We ran DFT-LDA on a neutral Cd vacancy in zinc-blende CdTe [F-43m] (32-atom cell) (remark: doubtful: the moment doesn't fit the electron count, so bands are partly filled on this k-mesh) and found that its total spin magnetic moment of the cell is 0.839 μ_B and its largest atomic spin magnetic moment is 0.104 μ_B.
We ran DFT (PBE) on a neutral Ag vacancy (3-fold site) in Ag5HgSbO6 [P-31c] (26-atom cell) (remark: doubtful) and found that its total spin magnetic moment of the cell is 0.309 μ_B and its largest atomic spin magnetic moment is 0.026 μ_B.